KMnInI4 in P21/m by r²SCAN+U+rVV10 => largest spin moment within a sphere 4.49 μB
BiSn<sub>2</sub>Ca<sub>8</sub> in C2/m by r²SCAN => theoretical band gap with spin-orbit coupling 0.00 eV
SnFeLa<sub>4</sub> in Immm by r²SCAN => field gradient Vzz (Fe) 2.44 ×10²¹ V/m², field gradient's asymmetry (Fe) 0.71, field gradient Vzz (Sn) -5.12 ×10²¹ V/m², field gradient's asymmetry (Sn) 0.55
Zn<sub>6</sub>AuTi<sub>5</sub> in Immm by r²SCAN => electrons per atom (filled shells, Ti 3d) 3.2, band centre from the Fermi level (filled shells, Ti 3d) -1.44 eV, electrons per atom (filled shells, Au 5d) 9.7, band centre from the Fermi level (filled shells, Au 5d) -5.19 eV, electrons per atom (filled shells, Zn 3d) 9.9, band centre from the Fermi level (filled shells, Zn 3d) -7.38 eV
AgMg<sub>6</sub>La<sub>2</sub> in C2/m by r²SCAN (remark: metallic, and in good metals electrons carry most of the heat) => bulk over shear modulus 1.85, longitudinal sound speed 4.30 km/s, transverse sound speed 2.41 km/s, mean sound speed 2.68 km/s, Debye temperature 270 K, minimum lattice thermal conductivity 0.58 W/(m K)
AlNi<sub>9</sub>Ge<sub>2</sub> in P4/mmm by r²SCAN => formation energy -0.3 eV per atom
ZrPdF<sub>6</sub> in R-3 by r²SCAN => energy above hull 40 meV/atom, cohesive energy 4.90 eV/atom, density 4.20 g/cm³
Sc3Hf5 in Pmm2 by r²SCAN => volume 23 Å³ per atom
Zr4MoNi in F-43m by r²SCAN => field gradient Vzz (Mo) 1.39 ×10²¹ V/m², field gradient's asymmetry (Mo) 0.00, quadrupole coupling size (Mo) 0.740 MHz, highest NQR line (Mo) 0.222 MHz, field gradient Vzz (Ni) 7.33 ×10²¹ V/m², field gradient's asymmetry (Ni) 0.00
RhFeZnO<sub>4</sub> in Imma by r²SCAN+U => formation energy -1.5 eV per atom
Ba5Mn3O12F in P63/m by HSE06 => theoretical band gap 3.6 eV
Nb<sub>3</sub>PTe<sub>3</sub> in P6<sub>3</sub>/m by r²SCAN => wavelength (dip in reflectance) 460 nm, reflectance (dip in reflectance) 34 %
antifluorite K2ReBr6 in Fm-3m by r²SCAN+rVV10 => largest spin moment within a sphere 1.96 μB
AcScO3 in Imma by r²SCAN => mean Bader basin volume (Sc) 8.0 Å³, mean Bader basin volume (Ac) 21.0 Å³, mean Bader basin volume (O) 13.4 Å³
GaPt<sub>2</sub>Ca<sub>2</sub> in Immm by r²SCAN => reflectance (450 nm) 42 %, reflectance (550 nm) 51 %, reflectance (633 nm) 49 %, reflectance (650 nm) 49 %
V<sub>2</sub>O<sub>3</sub>F in Cmcm by HSE06 => theoretical least direct gap 2.70 eV